Within HSE12, a sheet of rhombohedral Nb2Mo2O11 (space group R-3m) (2L) is found to have an EA of 6.05 eV. orthorhombic ordered In0.2Ga0.8Sb (space group Imm2) was studied in DFT-r2SCAN, where its volume per atom equals 30.1 Å3/atom. The As_Se defect in tetragonal ordered CaSe0.5Te0.5 (space group P4/mmm) (10% As doping) was studied in DFT-HSE06 (remark: doubtful: differences from other cells or methods may come from unequal k-meshes, smearings or other settings), where its largest on-site spin moment equals 0.301 Bohr magnetons. Within DFT-PBEsol, the Pb_Y defect (site 2 of 4) in rhombohedral Ba3Y4O9 (space group R3) (sublattice concentration 1/8) is found to have a length of lattice vector a of 6.072 Å, a c lattice constant of 25.36 Å, an average distance from the dopant site to its 6 nearest neighbors of 2.441 Å and a volume change per atom of 1.117 %. Rh substituting for Ge in pyrite-type GeN2 (space group Pa-3) (1 in 16) was studied in HLE17, where its net spin magnetisation per cell equals 0.996 Bohr magnetons and its largest on-site spin moment equals 0.272 Bohr magnetons. Within optB88-vdW, the Ta_Nb defect in cubic BaNbO3 (sublattice concentration 1/8) (remark: doubtful: the k-mesh, or the interpolation on it, may be too coarse) is found to have an electronic density of states near the Fermi level (within about 0.4 eV) of 0.290 states/eV per atom. Within mBEEF, the neutral V_Te defect (site 1 of 3) in rhombohedral Sn4BiTe5 (space group R-3m) (30 atoms per supercell) is found to have an electronic density of states near the Fermi level (within about 0.4 eV) of 0.284 states/eV per atom. Within HISS, a (100) film of Ti2Nb3Ru5 (about 13 Å thick ({211} on the underlying cubic axes), with Al for the outermost Ru) is found to have a calculated energy band gap of 0.00 eV.